First-principles data

| compound | space group | functional | result |
|---|---|---|---|
| La4Br5Cl | C2/m | r²SCAN+rVV10 | plasma frequency ωp 2.00 eV; rms band velocity at the Fermi level 4.01 ×10⁵ m/s; ρλ 51.0 ×10⁻¹⁶ Ω m²; lowest Drude plasma frequency 1.47 eV; max. plasma freq. 2.50 eV; electrical resistivity times electron mean free path (ρ·λ) for transport along the best axis 33.2 ×10⁻¹⁶ Ω m² |
| (NO)(SO3Cl) | P21/c | r²SCAN+rVV10 shifted to the HSE06 gap | long-wavelength limit of the optical refractive index n∞ 1.86; high-frequency dielectric constant 3.44; refractive index at a wavelength of 589 nm 1.96; long-wavelength birefringence 0.126; optical anisotropy Δn (589 nm) 0.179; V-number 9.6 |
| TiSnO3 | P21/m | r²SCAN+rVV10 | K/μ 1.54; longitudinal sound velocity 4.30 km/s; shear-wave speed cs 2.54 km/s; average sound speed v_avg 2.81 km/s; TD 347 K; minimum phonon thermal conductivity 0.90 W/(m·K) |
| Y3MgRhIr2Sn2 | Amm2 | r2SCAN | number of electrons in occupied 4d states per Y atom 2.1; mean energy of the filled yttrium 4d states measured from the Fermi level -2.57 eV; number of electrons in occupied 4d states per Rh atom 8.6; mean energy of the filled rhodium 4d states measured from the Fermi level -2.53 eV; number of electrons in occupied 5d states per Ir atom 8.2; mean energy of the filled iridium 5d states measured from the Fermi level -2.42 eV |
| NbPt3Al2 | P4/mmm | r2SCAN | imaginary part of the interband dielectric function at 0.5 eV 43; imaginary part of the interband dielectric function at 0.75 eV 45; imaginary part of the interband dielectric function at 1 eV 37; imaginary part of the interband dielectric function at 1.25 eV 30; imaginary part of the interband dielectric function at 1.5 eV 24; imaginary part of the interband dielectric function at 2 eV 16 |
| TiZn2In | P4/mmm | r2SCAN | imaginary part of the interband dielectric function at 0.5 eV 22; imaginary part of the interband dielectric function at 0.75 eV 21; imaginary part of the interband dielectric function at 1 eV 21; imaginary part of the interband dielectric function at 1.25 eV 16; imaginary part of the interband dielectric function at 1.5 eV 18; imaginary part of the interband dielectric function at 2 eV 21 |
| Y4Si7 | C2/m | r2SCAN | plasma frequency ωp 3.07 eV; rms band velocity at the Fermi level 4.00 ×10⁵ m/s; ρλ 22.8 ×10⁻¹⁶ Ω m²; lowest Drude plasma frequency 2.43 eV; max. plasma freq. 3.42 eV; electrical resistivity times electron mean free path (ρ·λ) for transport along the best axis 19.1 ×10⁻¹⁶ Ω m² |
| Na6MnSe4 | P63mc | r²SCAN+rVV10 | net magnetization 0.00 Bohr magnetons per atom |
| BaGaO(BO3) | Pccn | r2SCAN | effective mass of holes in the c direction 5.8 m₀; hole effective mass along the a axis 9.3 m₀ |
| Rb2Hg2ThI6 | C2/m | r²SCAN+rVV10 | magnitude of the Th quadrupole coupling constant 220 MHz; position of the highest-frequency peak in the thorium NQR spectrum 64.2 MHz |
| NiCu3 | Fm-3m | r2SCAN | ΔEf 0.06 eV/atom |
| Ca2NpVO6 | P21/c | r²SCAN+U | net magnetization 0.40 Bohr magnetons per atom |
| C20H12ClNO4S | P-1 | r²SCAN+rVV10 | avg. Bader vol. (C) 9.5 Å3; avg. Bader vol. (H) 6.2 Å3; avg. Bader vol. (O) 16.8 Å3; avg. Bader vol. (N) 11.3 Å3; avg. Bader vol. (S) 23.8 Å3; avg. Bader vol. (Cl) 29.7 Å3 |
| BaHg3Sb | I4mm | r²SCAN+rVV10 | plasma frequency ωp 3.52 eV; rms band velocity at the Fermi level 8.99 ×10⁵ m/s; ρλ 36.5 ×10⁻¹⁶ Ω m²; lowest Drude plasma frequency 2.75 eV; max. plasma freq. 3.84 eV; electrical resistivity times electron mean free path (ρ·λ) for transport along the best axis 30.6 ×10⁻¹⁶ Ω m² |
| LaPtZn2Ge | Imm2 | r2SCAN | imaginary part of the interband dielectric function at 3 eV 9.9; imaginary part of the interband dielectric function at 5 eV 10 |
| Ni6CuZn5 | Immm | r2SCAN | optical reflectivity R at 450 nm 46 %; optical reflectivity R at 550 nm 57 %; optical reflectivity R at 633 nm 63 %; optical reflectivity R at 650 nm 63 % |
| KTiS2 | R3m | r2SCAN | solar absorptance of an opaque sample 73 %; visible light transmittance of a 10 nm film 84 %; width of the hyperbolic frequency range 0.58 eV; mean ε2 over 800–2500 nm (interband only, no Drude term) 4.9 |
| ZnGaON | P1 | r2SCAN | ΔEf -1.06 eV/atom |
| FePd5Cu4 | P4/mmm | r2SCAN | magnetic polarization J 0.35 T; Fermi-level spin polarization -38 % |
| Y2Ni4AsP3 | P-4m2 | r2SCAN | mean ε2 over 800–2500 nm (interband only, no Drude term) 35 |
| Ac2TiVS6 | P21/c | r2SCAN | average on-site plus induced spin moment μs per V 2.87 μ_B |
| CuAl2Si2O7F2 | Pnma | r²SCAN shifted to the HSE06 gap | direct absorption edge (α = 1 μm⁻¹) 4.68 eV; theoretical excess of the optical onset over the energy gap 0.03 eV; direct absorption edge (α = 10 μm⁻¹) 4.72 eV; α_direct at λ = 589 nm 0.00 per μm; limiting efficiency of a 0.5-micrometre-thick solar cell based on the direct absorption spectrum 0.0 % |
| Ba3Ga3Si2 | Cmcm | r2SCAN | optical reflectivity R at 450 nm 44 %; optical reflectivity R at 550 nm 42 %; optical reflectivity R at 633 nm 43 %; optical reflectivity R at 650 nm 43 % |
| CuNbF6 | R-3 | r2SCAN | me* (DOS) 18 m₀; effective conduction band density of states (300 K) 1.9e+21 per cm³; spacing of the two lowest CBs 0.01 eV; hole effective mass mh* 4.7 m₀; valence-band density-of-states effective mass 24 m₀; hole effective density of states (Nv) at 300 K 2.9e+21 per cm³ |